DFT results

According to DFT-HSE06, MnW4N70O (space group P1, no. 1) has a calculated bandgap energy of 1.2 eV.

At the r2SCANh level, Mg15SrAs8N24 (space group P1, no. 1) (spin-restricted) shows a calculated bandgap energy of 3.9 eV.

According to DFT-HSE06, Al5GaO9 (space group C2/m, no. 12) has a calculated bandgap energy of 6.0 eV.

At the DFT-HSE06 level, ZnTl2B2O5 (space group C2/c, no. 15) shows a calculated bandgap energy of 4.0 eV.

At the DFT-HSE06 level, ullmannite-type IrBiS shows a calculated bandgap energy of 1.4 eV.

At the HSEsol level, In8Ag8SbTe7S7I (space group P1, no. 1) shows a calculated bandgap energy of 0.9 eV.

According to DFT-HSE06, PbF2 (space group P42/mnm, no. 136) has a calculated bandgap energy of 4.9 eV. As measured, PbF2 (cubic, Fm-3m) has a band gap of 5.0 eV.

According to DFT-HSE06, Cu3OCl (space group P213, no. 198) has a calculated bandgap energy of 2.6 eV.